Computed values

| compound | symmetry | case | theory | calculated min. direct gap [eV] |
|---|---|---|---|---|
| orthorhombic Al4As4GaP | Imm2 | at a pressure of 6 GPa | HSE06 | 2.095 |
| tetragonal ClLiO4 | I-42m | - | OFR2 | 6.507 |